* orthorhombic Ca3CrN3 (Cmcm, no. 63), (001) slab, film thickness 5.0 Å: r2SCAN+rVV10 largest spin moment on one atom 0.134 μB
* trigonal BaO6RhTe (P312, no. 149): HSE06 hybrid DFT largest spin moment on one atom 0.574 μB
* KRuPb2O6 (P21/c), (010) surface, 6.3 Å film: HSE06 hybrid DFT largest spin moment on one atom 0.835 μB
* OsCl4 (Cmmm), Sb substituting for Os, 1 in 6: r2SCAN+D3(BJ) largest spin moment on one atom 1.271 μB
* hexagonal Br3RbV (P63/mmc, no. 194), (10-10) slab, film thickness 12.7 Å: HSE06 hybrid DFT largest spin moment on one atom 2.675 μB
* monoclinic Cl3MoO (C2, no. 5), V_Cl× (site 1 of 3), calculated in a cell of 30 atoms: r2SCAN+rVV10 (remark: doubtful: the cell may not be fully relaxed) largest spin moment on one atom 0.710 μB
* trigonal MoSe2TaTe2 (P3m1, no. 156): rVV10 (remark: doubtful) largest spin moment on one atom 0.154 μB
* tetragonal Br5NiRb2 (I4mm, no. 107): HSE06 hybrid DFT largest spin moment on one atom 1.146 μB
* tetragonal ClEuF (P4/nmm, no. 129), (100) slab, film thickness 6.0 Å: DFT (PBEsol) largest spin moment on one atom 6.834 μB
* oP10-B4Cr, (001) slab, film thickness 4.2 Å: r2SCAN meta-GGA (remark: doubtful) largest spin moment on one atom 1.791 μB
* monoclinic Br2CoH4O2 (C2/m, no. 12), V_H×, calculated in a cell of 27 atoms: DFT (PBEsol) (remark: doubtful: the result may have an error that comes from the set-up or the analysis) largest spin moment on one atom 2.525 μB
* La6Ni2In2SbS13 (P3): optB88-vdW (remark: not the ground state) largest spin moment on one atom 1.159 μB
* SrCaNi4F12 (C2/m): r2SCAN+rVV10 largest spin moment on one atom 1.757 μB
* Na3CoO2 (P42/mnm), (100) surface, 4.6 Å film: DFT (PBEsol) largest spin moment on one atom 1.622 μB
* Ti2VO5 (C2/c): r2SCAN+rVV10 largest spin moment on one atom 1.986 μB
* Gd2CuS2Te2O14 (P-1): r2SCAN meta-GGA largest spin moment on one atom 6.933 μB